An O atom (neighbours In at 2.08 Å (which has 5 O), In at 2.11 Å (5 O), In at 2.28 Å (6 O), In at 2.49 Å (6 O)) in amorphous In-Zn oxide (In:Zn = 1:1) (defect-free, quenched sample 1, 1 eV broadening, energy scale calibrated to ZnO's measured peak) was studied in r2SCAN with half a core hole (remark: not checked against measurements; a learned potential made the glass), where its peak cross-section of the O K-edge absorption (1st of 3 peaks) equals 0.98 Mb, its peak cross-section of the O K-edge absorption (2nd of 3 peaks) equals 0.86 Mb and its peak cross-section of the O K-edge absorption (3rd of 3 peaks) equals 0.94 Mb.

Within r2SCAN with half a core hole, an O atom (neighbours Ga at 1.92 Å (which has 4 O), Zn at 2.03 Å (4 O), Zn at 2.07 Å (3 O), In at 2.12 Å (5 O); 2.48 Å from the defect) at an O vacancy (charge 0; the missing O was bonded to 2 In and 1 Zn; nearest metals Zn at 1.7 Å, In at 1.9 Å, In at 2.4 Å, Zn at 2.9 Å and Zn at 3.1 Å) in a-InGaZnO4 (cooling rate 270 K/ps) (1 eV line broadening, absolute energy scale set by the measured peak of ZnO) (remark: not checked against measurements; a learned potential made the glass) is found to have a peak cross-section of the O K-edge absorption (the only peak) of 1.32 Mb.

An O atom (neighbours Zn at 1.95 Å (which has 4 O), In at 2.04 Å (5 O), In at 2.10 Å (6 O)) in amorphous mixed oxide of indium, gallium and zinc in the atomic proportions 1:1:4 (quenched sample no. 2, free of defects, convolved with a 1 eV broadening function, energies calibrated on the observed peak of ZnO) was studied in r2SCAN with half a core hole (remark: not checked against measurements; a learned potential made the glass), where its peak cross-section of the O K-edge absorption (1st of 4 peaks) equals 0.80 Mb, its peak cross-section of the O K-edge absorption (2nd of 4 peaks) equals 0.82 Mb, its peak cross-section of the O K-edge absorption (3rd of 4 peaks) equals 0.67 Mb and its peak cross-section of the O K-edge absorption (4th of 4 peaks) equals 0.83 Mb.

An O atom (neighbours Ga at 1.85 Å (which has 4 O), In at 2.15 Å (6 O), In at 2.20 Å (5 O), In at 2.54 Å (6 O)) in amorphous mixed oxide of indium, gallium and zinc in the atomic proportions 4:1:1 (quenched sample no. 1, free of defects, convolved with a 1 eV broadening function, energies calibrated on the observed peak of ZnO) was studied in r2SCAN with half a core hole (remark: not checked against measurements; a learned potential made the glass), where its peak cross-section of the O K-edge absorption (1st of 2 peaks) equals 0.87 Mb and its peak cross-section of the O K-edge absorption (2nd of 2 peaks) equals 1.16 Mb.